Nb_5 on clean Ta-terminated θ-TaN(0001), before reaction with the surface by RPBE (remark: the same calculation in r2SCAN+rVV10 missed its lab check) -> ΔE(upright or heaped − flat-lying) 1.12 eV
a-In–Ga–Zn–O with cation ratio In:Ga:Zn = 1:3:2, Zn atom (bonded to 4 O at 1.92 to 2.15 Å), sample 6, generated by quenching, no defect introduced by r²SCAN (remark: such values missed their lab check; a learned potential made the glass; the sign means little, as η is near 1) -> ⁶⁷Zn C_Q 23.7 MHz, EFG asymmetry parameter η 0.97
amorphous Ga-Zn oxide (Ga:Zn = 5:1), O atom (bonded to 3 Ga; 3.37 Å from the defect) at an O vacancy holding one H (charge +1; as H on metal; the missing O was bonded to 2 Ga and 1 Zn; nearest metals Ga at 1.6 Å, Zn at 2.3 Å, Ga at 2.8 Å, Ga at 2.8 Å and Ga at 3.2 Å) by LAK on r²SCAN geometries (remark: such values missed their lab check; a learned potential made the glass) -> ¹⁷O quadrupolar coupling constant C_Q 4.08 MHz
m-HfO2, N-Si pair (N_i–Si_Hf), charge +2, spin 1/2, about C1 symmetry, nucleus: Hf with 7 O at 2.01 to 2.31 Å, 3.18 Å from the atom with the most spin by DD-PBE0 on HSE06 geometries (remark: the isotropic part lacks core polarization) -> ¹⁷⁷Hf Fermi contact hyperfine interaction 21.8 MHz, ¹⁷⁷Hf anisotropic hyperfine parameter b (A∥ = a + 2b) 2.85 MHz